Simulation summary

crystal & symmetry & case & method & result \\
\hline
zinc-blende magnesium telluride(110) & - & - & r²SCAN+rVV10 & semi-local DFT electron affinity (EA) 3.02 eV; semi-local DFT ionization potential (IP) 6.11 eV \\
VOs & Pm-3m & (110) surface & r²SCAN & surface energy γ 2.88 J/m^2 \\
orthorhombic ZrPd$_{2}$Cu(121) & No. 59 & - & r²SCAN & surface energy γ 1.85 J/m^2 \\
rhombohedral Ag$_{8}$ZrTe$_{6}$ & No. 148 & - & r²SCAN+rVV10 & K$_{0}$ 40 GPa \\